hybrid DFT (HSE06) predicts that ordered Cs0.5K0.5C (space group Pnma) has a calculated least direct gap of 4.76 eV and a calculated band gap with spin-orbit coupling of 4.74 eV. DFT (r2SCAN) predicts that FePd2Cu intermetallic (space group I4/mmm) has a net magnetic moment of 0.98 μB per atom. r2SCAN shifted to the HSE06 gap gives BNbO4 (space group I4_1/amd) a refractive index at long wavelengths of 2.23, an electronic permittivity of 4.99, a refractive index at 589 nm of 2.30, a birefringence at long wavelengths of 0.075, a birefringence at 589 nm of 0.068 and a Abbe number of 27. DFT (r2SCAN) predicts that Pd3Pt2Ag3 intermetallic (space group Immm) has an interband ε2 (3 eV) of 10 and an interband ε2 (5 eV) of 4.8.